| Crystal | Symmetry | System | Method | Remark | Average Fermi velocity [×10⁵ m/s] |
|---|---|---|---|---|---|
| RbAu5 | P6/mmm | r2SCAN structure | r2SCAN | - | 9.90 |
| Pd7P3 | R-3 | r2SCAN structure | r2SCAN+SOC | - | 3.84 |
| C15 HfNi2 | Fd-3m | r2SCAN structure | PBEsol | - | 3.04 |
| LaCuSn | P6_3/mmc | r2SCAN structure | r2SCAN | - | 5.33 |
| V2CAs | P63/mmc | r2SCAN structure | PBEsol | - | 3.72 |
| NiBi2 | C2/m | r2SCAN structure, axes b < c < a | PBEsol | - | 5.95 |
| NbPd2 | Immm | r2SCAN structure, axes a < b < c | r2SCAN+SOC | - | 6.16 |
| Mg2Ir5AlB2 | P4/mbm | r2SCAN structure | r2SCAN+SOC | - | 6.03 |
| RhSn2 | I4/mcm | r2SCAN structure | r2SCAN+SOC | - | 7.69 |
| ZrB12 | Fm-3m | r2SCAN structure | HSE06 | - | 13.0 |
| HfAuGa | P-6m2 | r2SCAN structure | r2SCAN | - | 4.57 |
| ZrNiGa | P-62m | r2SCAN structure | PBEsol | - | 3.73 |
| BaPd5 | P6/mmm | r2SCAN structure | r2SCAN+SOC | - | 3.94 |
| Rb3Cu8Se6 | C2/m | r2SCAN structure, axes b < c < a | HSE06 | - | 3.33 |
| Cs5Cd2Tl11 | Amm2 | r2SCAN structure, axes a < c < b | r2SCAN | - | 6.64 |
| Cu3Au-type LiAu3 | - | r2SCAN structure | LAK | - | 11.3 |
| LaAuSb | P63/mmc | r2SCAN structure | r2SCAN | without dispersion, so weakly bound layers or chains may lie too far apart; its Fermi surface is small, so slight doping could change this greatly | 4.60 |
| Ba7Al4Ge9 | Fmm2 | r2SCAN structure, axes c < a < b | PBEsol | - | 3.07 |
| Mg3Pd | P6_3cm | r2SCAN structure | LAK | - | 7.61 |
| YNiSi3 | Cmmm | r2SCAN structure, axes a < c < b | LAK | - | 7.36 |
| RhPb | P6/mmm | r2SCAN structure | LAK | - | 8.52 |
| Nb3B3C | Cmcm | r2SCAN structure, axes c < a < b | PBEsol | - | 5.47 |
| V3CP | Cmcm | r2SCAN structure, axes a < c < b | PBEsol | - | 3.01 |
| Li3In2 | R-3m | r2SCAN structure | r2SCAN | - | 10.5 |